DFT results

According to one-shot HSE06 on r2SCAN+rVV10 orbitals and geometries, an unsupported MgO(110) film (NaCl structure, Fm-3m, 10 cation layers) (2×2 surface unit cell, area 50 Å², HF adsorbed on both sides, 2 on each) (remark: not checked against measurements; sensitive to the arrangement of H) has a change in ionisation energy from the bare film (from the bulk band edge, mean of both faces) of 1.29 eV.
At the one-shot HSE06 on r2SCAN+rVV10 orbitals and geometries level, a free-standing (101) film of 5 cation layers cut from tetragonal (P42/nmc) ZrO2 (indexed on a 3.6 × 3.6 × 5.2 Å cell, with 2 H2O taken up on each face per 45 Å² cell) (remark: not checked against measurements; sensitive to the arrangement of H) shows a change in ionisation energy from the bare film (from the bulk band edge, mean of both faces) of -0.61 eV.
According to one-shot HSE06 on r2SCAN+rVV10 orbitals and geometries, a free-standing (101) slab of polar orthorhombic (Pca21) HfO2 with 8 cation layers (polar along c, each face carrying 1 NH in place of 1 O per 36 Å²) (remark: not checked against measurements; it may have no barrier to the lower form; sensitive to the arrangement of H; only metastable) has a change in ionisation energy from the bare film (from the bulk band edge, mean of both faces) of -0.50 eV.
At the one-shot HSE06 on r2SCAN+rVV10 orbitals and geometries level, an unsupported 6-cation-layer slab model of the (11-20) surface of α-Al2O3 (corundum, R-3c) (hkl in the 4.8 × 4.8 × 13.0 Å cell setting, 4 H2O/36 Å² adsorbed on each face) (remark: not checked against measurements; some molecules are loosely bound and turn easily; sensitive to the arrangement of H) shows a change in ionisation energy from the bare film (from the bulk band edge, mean of both faces) of -2.25 eV.
According to one-shot HSE06 on r2SCAN+rVV10 orbitals and geometries, a freestanding anatase-phase (I41/amd) TiO2 nanosheet with (001) faces and 6 cation layers (2×2 surface unit cell, area 57 Å², H2O adsorbed on both sides, 1 on each) (remark: not checked against measurements; sensitive to the arrangement of H) has a change in ionisation energy from the bare film (from the bulk band edge, mean of both faces) of -0.13 eV.
At the one-shot HSE06 on r2SCAN+rVV10 orbitals and geometries level, a free-standing (001) slab of polar orthorhombic (Pca21) Hf0.5Zr0.5O2 with 3 cation layers (polarization along the c axis, alternating Hf/Zr layers, OH⁻ added to the positive side and H⁺ to the negative side, 1 of each per 26 Å² surface cell) (remark: not checked against measurements; sensitive to the arrangement of H) shows a change in ionisation energy from the bare film (from the bulk band edge, mean of both faces) of -0.41 eV.
At the one-shot HSE06 on r2SCAN+rVV10 orbitals and geometries level, a free-standing (10-10) film of 6 cation layers cut from wurtzite (P63mc) ZnO (2×1 cell, with 2 H2O taken up on each face per 34 Å² cell) (remark: not checked against measurements; sensitive to the arrangement of H) shows a change in ionisation energy from the bare film (from the bulk band edge, mean of both faces) of -0.49 eV.
According to one-shot HSE06 on r2SCAN+rVV10 orbitals and geometries, an isolated slab of 8 cation layers cleaved from bulk Fm-3m fluorite CeO2 parallel to (110) (42 Å² surface cell, 1 H2O added to each of the top and bottom faces) (remark: not checked against measurements; sensitive to the arrangement of H) has a change in ionisation energy from the bare film (from the bulk band edge, mean of both faces) of 0.87 eV.
According to one-shot HSE06 on r2SCAN+rVV10 orbitals and geometries, a free-standing (001) film of 6 cation layers cut from β (C2/m) Ga2O3 (indexed on a 12.2 × 3.0 × 5.8 Å cell, 2×1 cell, with 4 HF taken up on each face per 37 Å² cell) (remark: not checked against measurements; some molecules are loosely bound and turn easily; sensitive to the arrangement of H) has a change in ionisation energy from the bare film (from the bulk band edge, mean of both faces) of -0.20 eV.
According to one-shot HSE06 on r2SCAN+rVV10 orbitals and geometries, a free-standing (01-11) film of 6 cation layers cut from hexagonal (P-3m1) La2O3 (orientation referred to a 3.9 Å × 3.9 Å × 6.1 Å cell, 2×1 periodic cell, after adsorption of 5 H2O per 55 Å² on each face) (remark: not checked against measurements; sensitive to the arrangement of H) has a change in ionisation energy from the bare film (from the bulk band edge, mean of both faces) of 0.63 eV.